First-principles data

Within PBEsol, Si3Se4 (space group C2/m, no. 12) is found to have a density of states within about 0.2 eV of the Fermi level of 0.280 states/eV per atom.
V4TiC4 (space group I4/m) was studied in HSE06, where its density of states within about 0.2 eV of the Fermi level equals 0.401 states/eV per atom.
Within HSE06, Ti6CuPd (space group Pm-3, no. 200) is found to have a density of states within about 0.2 eV of the Fermi level of 0.793 states/eV per atom.
Within HSE06, half-Heusler CdCuSb is found to have a density of states within about 0.2 eV of the Fermi level of 0.253 states/eV per atom and a mean Fermi velocity of 9.142 10⁵ m/s.
Within PBEsol, Rh2B3 (space group P63/mmc, no. 194) is found to have a density of states within about 0.2 eV of the Fermi level of 0.454 states/eV per atom, a shear modulus (Hill average) of 87.92 GPa, a Young's modulus (Hill average) of 238.4 GPa, an elastic constant C11 of 313.5 GPa, an elastic constant C12 of 209.0 GPa and an elastic constant C13 of 248.8 GPa.
Ca2MgSi3 (space group R-3m, no. 166) was studied in AM05, where its density of states within about 0.2 eV of the Fermi level equals 0.336 states/eV per atom.
ZrHf3N4 (space group I4/mmm, no. 139) was studied in HSEsol, where its density of states within about 0.2 eV of the Fermi level equals 0.259 states/eV per atom.
Within LDA, LaCd5 (space group P6/mmm, no. 191) (in the unit cell of LaAg5) is found to have a density of states within about 0.2 eV of the Fermi level of 0.381 states/eV per atom.
ZrIr2Ga (space group I4/mmm) (on the lattice of TiIr2Ga) was studied in HSE06, where its density of states within about 0.2 eV of the Fermi level equals 0.168 states/eV per atom and its mean Fermi velocity equals 10.61 10⁵ m/s.
Sr2AuAg (space group P4/mmm) was studied in TM, where its density of states within about 0.2 eV of the Fermi level equals 0.725 states/eV per atom and its mean Fermi velocity equals 5.218 10⁵ m/s.
Within SCAN, Nb2MoNi (space group P4/mmm, no. 123) is found to have a density of states within about 0.2 eV of the Fermi level of 0.919 states/eV per atom and a mean Fermi velocity of 3.343 10⁵ m/s.
CoZn2 (space group P-3m1, no. 164) was studied in PBEsol, where its density of states within about 0.2 eV of the Fermi level equals 0.901 states/eV per atom, its mean Fermi velocity equals 2.897 10⁵ m/s, its spin polarisation near the Fermi level equals -55.75 % and its largest spin moment on one atom equals 1.259 μB.
Within SCAN+rVV10, LaIr2B2N (space group I4/mmm, no. 139) (-0.8% uniaxial strain parallel to [001]) is found to have a density of states within about 0.2 eV of the Fermi level of 0.171 states/eV per atom, an energy relative to the unstrained cell of 0.642 meV/atom and a uniaxial stress, positive in tension of -2.134 GPa.
Within r2SCAN-L, ZrV2C2 (space group R-3m) is found to have a density of states within about 0.2 eV of the Fermi level of 0.422 states/eV per atom.
Within MS1, Sm2SbO2 (space group I4/mmm, no. 139) is found to have a density of states within about 0.2 eV of the Fermi level of 1.604 states/eV per atom, a spin polarisation near the Fermi level of 91.91 % and a largest spin moment on one atom of 5.062 μB.
CaRhSi (space group P4/nmm, no. 129) was studied in PBEsol+U, where its density of states within about 0.2 eV of the Fermi level equals 0.476 states/eV per atom.